First-principles data

At the r2SCAN meta-GGA level, LuMn4CuBe9As10 (space group #8) shows a formation energy from the elements of -0.35 eV/atom.
According to r2SCAN meta-GGA, Li4NbO4 (space group #87) has a smallest principal plasma frequency ħω_p of 0.08 eV, a median-to-maximum ratio of the plasma frequencies along the three principal axes of 0.01, a flat-surface absorptance averaged over the solar spectrum of 61 %, a visible light transmittance of a film 200 nm thick of 78 %, a negative of the ratio of the real to the imaginary part of the permittivity at 555 nm of 0.00 and a reflectance at 555 nm of 40 %.
At the Boltzmann equation in the hybrid HSE06 level, K2MnV2O7 (space group #113) (temperature: 300) shows an average phonon linewidth-to-frequency ratio at 300 K from the Boltzmann transport equation with HSE06 of 8.91 %.
At the derived from AMSET without the carriers' screening of phonons (r²SCAN's bands fitted to HSE06's, with spin-orbit coupling), and from the phonons' Boltzmann equation (r²SCAN+rVV10) level, Sb2Se2S (space group #62) (temperature: 300) shows a ZT_max (n-type, T = 900 K, κ_ph scaled from 300 K) of 0.96.
According to r²SCAN with independent particles and HSE06's gap, at long wavelengths, Cs2LiTaO4 (space group Pca21) (gap: HSE06, wavelength: 470, thickness: 500) has a static refractive index in the independent-particle approximation of 1.77 and a Δn(ω→0) in the IPA of 0.002.
According to rev-vdW-DF2, PtC2O2Cl2 (space group #28) has a crystallographic density D_x of 3.25 g/cc and a formation energy ΔE_cp relative to the most competing phases of 159 meV/atom.
At the r2SCAN meta-GGA level, a strontium dithionate(10-11) slab (space group #166) shows an ionisation energy of 6.33 eV.
According to r2SCAN meta-GGA, Na2LiTaNb2O6 (space group #156) has a computed band gap E_g of 1.69 eV.
According to HSE06 hybrid DFT, ordered Mg0.5Zn0.5S (space group #115) (temperature: 300) has a largest principal value of the lattice thermal conductivity tensor at 300 K (HSE06, phonon BTE) of 18.69 W/mK, an average isotopically pure lattice thermal conductivity at 300 K (BTE, HSE06) of 18.41 W/mK, a proportion of heat-carrying phonon scattering due to 4-phonon interactions at 300 K (Peierls-Boltzmann equation, HSE06 hybrid functional) of 9.1 %, a thermal-conductivity-weighted median phonon mean free path at 300 K from HSE06 BTE calculations of 90.1 nm, an a-axis lattice thermal conductivity at 300 K (BTE, HSE06) of 18.69 W/mK and a κ_L along b at 300 K (BTE, HSE06) of 18.69 W/mK.
According to r2SCAN meta-GGA, inverse Heusler Fe2CoGa has a fraction of the positive contribution to thermal expansion canceled by modes with negative Grüneisen parameters at 300 K (r2SCAN) of 0.00 %, a fully quasi-harmonic mean linear thermal expansivity at T = 300 K computed with r2SCAN of 17.4 ppm/°C and a high-temperature α_V·B_T (r2SCAN estimate) of 8.08 MPa/K.
According to r2SCAN meta-GGA, LiPt2Be2 (space group #139) has a volume per atom of 13.9 Å³ per atom.
According to r²SCAN+rVV10, HgMo3Se6 (space group #187) has a shear modulus of 26 GPa and a Young modulus of 66 GPa.
According to HSE06 hybrid DFT, ordered NaMg0.5Cd1.5AlTe4 (space group #81) has a formation energy from the elements of -0.75 eV/atom.
At the r²SCAN+rVV10 level, W2Re4B3 (space group #46) shows a total magnetic moment per atom of 0.00 μ_B/atom.
According to strained cells' stresses (r²SCAN+rVV10), RaCu2SnTe4 (space group #152) (temperature: 600, bands: hse06, carriers: electrons, doping: 19) has an input longitudinal modulus for the AMSET calculation of 60 GPa.
According to r²SCAN+D4, diselenium pentoxide (space group #14) (remark: without LO-TO splitting) has a highest Γ-point phonon frequency of 1007 cm⁻¹.